At the HSE06 hybrid DFT level, diyttrium trisulfate (0001) (R-3c, #167) (top layer Y, then 3 O, from the bulk band edges) shows an ionization energy of 8.39 eV. According to HSE06 hybrid DFT, Ba<sub>3</sub>Sr<sub>4</sub>O<sub>7</sub> (011) (Immm, #71) (top layer a half layer of Ba, then O, Ba, O and Sr, from the bulk band edges) has an ionization energy of 3.60 eV. According to r2SCAN meta-GGA, Sm<sub>3</sub>IrO<sub>7</sub> (12-1) (Pm, #6) (top layer O, then O and O, from the bulk band edges) (remark: 4f levels left out) has an ionization energy of 5.57 eV. At the r2SCAN meta-GGA level, lanthanum zinc pentaborate (10-1) (P2<sub>1</sub>/c, #14) (top layer O, then B (out of BO<sub>2</sub>), 2 O (out of BO<sub>2</sub>) and O, from the bulk band edges) shows an ionization energy of 7.71 eV.